Calculations on the etch step (*O)2SiF2 + HF(g) + NH3(g) → (*O)SiF3 + *OH + NH3(g) (HF breaking the Si-O back bond, with NH3 as the proton's relay; once the site has reacted with 1 HF) on α-cristobalite SiO2(101) with a surface fluorine density of 4.9 nm⁻² (1.63 nm² cell) with r2SCAN+rVV10 yield a dipole moment change Δμ_z per cell (z pointing out of the surface, after minus before the step, any volatile product removed) of 0.05 e Å. Calculations on the etch step (*Si)(*SiH)2SiF + F2(g) → (*Si)(*SiH)SiF2 + *SiHF (F2 breaking the Si-Si chain bond) on H-terminated Si(110) (one H per surface Si atom) (1.25 nm² cell) with r2SCAN+rVV10 (remark: the molecule's second half may instead land elsewhere or escape) yield a change in the slab's outward dipole per simulation cell from the unreacted surface to the products before desorption of -0.08 e Å. Calculations on the reaction NH3 → NH2* + H* (dissociative adsorption) on non-crystalline InGaZnO4 with an adsorbate-free surface (1.16 nm² cell) with r2SCAN+rVV10 (remark: one patch of a glass that a learned potential made) yield a change in the cell's outward dipole (with the products adsorbed, from the surface before the step) of 0.51 e Å. With r2SCAN+rVV10, we obtain for the etch step (*Ge)(*GeH)2GeH + H2O(g) + H2O(g) → (*GeH)2GeH(OH) + *GeH + H2O(g) (H2O breaking the Ge-Ge back bond, with a second H2O as the proton's relay) on H-terminated Ge(110) (one H per surface Ge atom) (1.36 nm² cell) a dipole moment change Δμ_z per cell (z pointing out of the surface, after minus before the step, any volatile product removed) of 0.12 e Å. Calculations on the etch step (*N)2(*NH)TiF + H2O(g) → (*N)2TiF(OH)···*NH2 (H2O adding across the Ti-N back bond (to *NH); Ti in place of the reacting Si atom) on β-phase Si3N4 (0001) surface functionalized with NH2 at 6.0 groups/nm² and NH at 6.0 groups/nm² (1.50 nm² cell) with r2SCAN+rVV10 yield a change in the slab's outward dipole per simulation cell from the unreacted surface to the products before desorption of -0.02 e Å. Calculations on the etch step (*Ge)(*GeH)(*Si)SiH + HCl(g) → (*GeH)(*Si)SiHCl + *GeH (HCl breaking the Si-Ge back bond) on Si0.5Ge0.5(100)-(2×1), with one H on each dimer atom (at the Si that starts bonded to H at 1.49, Si at 2.36, Ge at 2.40 and Ge at 2.45 Å, whose 2.40 Å bond breaks, 1.22 nm² cell) with r2SCAN+rVV10 (remark: one random arrangement of the alloy) yield a change in surface-normal dipole per cell at the TS vs. the pre-reaction surface (outward positive) of -0.23 e Å, a charge q on the reacting Ge at the TS geometry by Hirshfeld partitioning of 0.07 e, a charge q on the reacting Si at the TS geometry by Hirshfeld partitioning of 0.14 e, a charge q on the reacting Cl at the TS geometry by Hirshfeld partitioning of -0.23 e, a charge q on the reacting H at the TS geometry by Hirshfeld partitioning of -0.04 e and a change in the slab's outward dipole per simulation cell from the unreacted surface to the products before desorption of -0.15 e Å.